* NaNbO3 in R3m: DFT-PBEsol relative energy vs. the Pm-3m polymorph -7.20 meV per atom
* Cd4SSeTe2 in C2/m: MACE-MPA-0 (machine-learned potential) heat of formation -0.38 eV per atom